Nb2 O8 Ti1 V1 (Cm), uniaxially strained by -0.75% along [001] by DFT-LDA => average volume per atom 12.2 Å3/atom
ordered In₀.₅Ga₀.₅S (P6̄m2) by optB88-vdW => reciprocal of the direction-averaged inverse hole effective mass 0.279 mₑ, arithmetic mean of the Voigt and Reuss shear moduli 19.97 GPa, modulus of elasticity (Hill average) 50.25 GPa, elastic stiffness constant C11 84.15 GPa, elastic stiffness constant C12 27.59 GPa
Nb1 Ni1 S4 (P6̄m2) by vdW-DF-cx => mean density of states in a window of roughly ±0.2 eV centred on E_F 0.555 states/eV per atom
Ba1 Co1 Si1 (P2₁/c) by DFT (PBE) => average volume per atom 25.1 Å3/atom
Ba1 O9 Sr2 Zr3 (Cmmm) by MACE-MPA-0 (machine-learned potential) => frequency of the lowest Γ-point optical mode (negative values denote imaginary frequencies) -106.9 cm^-1
In5GaBi6 (P-4m2) by PBE+D3(BJ) (remark: doubtful) => mean density of states in a window of roughly ±0.4 eV centred on E_F 0.278 states/eV per atom
Mo1 P2 (C2/m) by DFT (PBEsol) => average volume per atom 14.3 Å3/atom
ordered Ge₀.₂₅Si₀.₇₅O₂ (Immm), under +3% shear between [010] and [001] by AM05 => reciprocal of the direction-averaged inverse hole effective mass 1.335 mₑ
Cu1 Mg1 O4 Zn2 (Pm) by DFT (PBEsol) => average volume per atom 11.7 Å3/atom
ordered Si₀.₅Sn₀.₅ (F4̄3m), uniaxially strained by +1% along [111] by DFT (PBE) => electron effective mass m* 0.02 mₑ
β-NiZn (Pm3̄m) by DFT (PBE) (remark: doubtful: the average over energy may be far from the value at the Fermi level itself, and can even change the other way) => mean density of states in a window of roughly ±0.4 eV centred on E_F 0.499 states/eV per atom
Nb1 O8 Ti3 (C2/m), ε_biax = -1.2% in the (100) plane by BLYP (remark: doubtful: the average over energy may be far from the value at the Fermi level itself, and can even change the other way) => mean density of states in a window of roughly ±0.4 eV centred on E_F 0.350 states/eV per atom